1. Pb3S2Se (C2/c): r2SCANh computed direct band gap 1.052 eV
2. gallium niobate (F-43m, #216): WC computed direct band gap 5.204 eV
3. Al2S2Se (Cc, #9): HISS+SOC computed direct band gap 4.603 eV, hole effective mass mh* harmonically averaged over directions 1.565 m0, GH 23.84 GPa, Hill-averaged Young's modulus 57.36 GPa, VRH Poisson's ratio 0.203, speed of sound (longitudinal, polycrystalline) 4.755 km/s
4. Mg3ZnO4 (Pm-3m), at 10 GPa: HSEsol computed direct band gap 5.710 eV
5. Rb2HgSe (Fm-3m, #225): vdW-DF2 computed direct band gap 1.794 eV
6. BaLa2SnO6 (R3), +3% uniaxial strain along [0001], other dimensions held: AM05 computed direct band gap 3.355 eV
7. boron monoselenide (P-3m1, #164): evGW0@r2SCAN computed direct band gap 4.395 eV
8. Mg2Hg4Se5S (Cm, #8), (100) biaxial strain, ε = +1.5%: r2SCAN+D4 computed direct band gap 0.622 eV
9. scheelite-type barium tungstate: PBE0+SOC computed direct band gap 7.206 eV
10. fergusonite LuNbO4 (C2/c), +2% biaxial strain in the (001) plane: PBEsol0+SOC computed direct band gap 6.174 eV, strain energy 6.569 meV atom⁻¹, average in-plane stress (σxx + σyy)/2 (tensile > 0) 4.227 GPa
11. ScSnTe3 (P-31m): HSE06+D3(BJ) computed direct band gap 0.904 eV
12. YSc2InN4 (Pmmm, #47): HSEsol computed direct band gap 1.724 eV
13. sodium bisulfide (P2_1/m, #11): HISS+SOC computed direct band gap 4.984 eV
14. Tl2MgF4 (I4/mmm, #139): HSEsol computed direct band gap 4.560 eV, hole effective mass mh* harmonically averaged over directions 0.869 m0, elastic modulus C11 91.23 GPa, elastic modulus C12 35.56 GPa, elastic modulus C13 25.16 GPa, elastic modulus C33 42.56 GPa
15. ordered Sc0.4In0.2Al0.4N (R-3m, #166), (0001) biaxial strain, ε = -2.4%: HSE06 hybrid DFT computed direct band gap 2.655 eV
16. In3AlAs2Sb2 (Pmm2): evGW@r2SCAN computed direct band gap 0.565 eV
17. ordered In0.25Ga0.5Al0.25P (P-42m, #111), (001) in-plane biaxial strain of +1%, no out-of-plane cell relaxation: r2SCAN meta-GGA computed direct band gap 1.676 eV
18. pyrite-type SiN2, (001) biaxial strain, ε = -2.4%: PBE0 computed direct band gap 8.108 eV
19. Sr2CdBi2 (Cmc2_1, #36): HSE06 hybrid DFT computed direct band gap 0.456 eV
20. ordered In0.25Al0.75As0.25Sb0.75 (P3m1, #156), fixed InGa3AsSb3 cell: r2SCAN meta-GGA (remark: doubtful: the gap is so narrow that the bands may be crossed or inverted) computed direct band gap 0.086 eV
21. TlAsTe2 (R3m, #160): HSE06 hybrid DFT computed direct band gap 0.999 eV
22. LiLa2AuO2Se2 (P-4m2, #115): HISS+SOC computed direct band gap 2.444 eV
23. MgAg2SiTe4 (I-42m, #121): SCAN computed direct band gap 0.881 eV
24. Mo3S4SeTe (Cm, #8), pressure: 2 GPa: HSE06+D3(BJ) computed direct band gap 1.898 eV
25. ordered Hg0.25Zn0.75Se0.25Te0.75 (Pmm2, #25), +2.25% [100]/[010] shear strain: HISS+SOC computed direct band gap 1.404 eV, strain energy 0.716 meV atom⁻¹, shear stress 0.361 GPa
26. ordered Cs0.5Rb0.5LiSe (P4mm, #99), fixed CsKLi2Se2 cell: HSE06 hybrid DFT computed direct band gap 3.510 eV
27. CuGaC4N4 (P-43m, #215), uniaxially strained by +0.75% along [111]: DD-RSH-CAM computed direct band gap 7.474 eV
28. GaBP2 (P-4m2, #115), uniaxially strained by -1.6% along [100]: HSE06 hybrid DFT computed direct band gap 1.334 eV
29. calcium tungsten oxide (P2/c, #13), (100) in-plane biaxial strain of +1.6%, no out-of-plane cell relaxation: DD-RSH-CAM computed direct band gap 6.634 eV
30. Mg3HgSe4 (R-3m): HSE06 hybrid DFT computed direct band gap 1.328 eV
31. In3AlAsSb3 (Pm): SCAN0 computed direct band gap 0.886 eV
32. GaAlN2 (R3m), +1% biaxial strain in the (10-10) plane: HSE06 hybrid DFT computed direct band gap 3.725 eV